Calculated properties

## Pt5RuTi2 in Pbam, neutral titanium on the platinum site (site 3 of 3), 32-atom cell, from the pure elements
r2SCAN+SOC results
remark: doubtful: it includes the strain energy of another functional's geometry
defect formation enthalpy ΔH_f: -0.5 eV

## ZrPdAg in I4mm, (110) surface, 4.9 Å film
rev-vdW-DF2 results
calculated VBM–CBM gap: 0.0 eV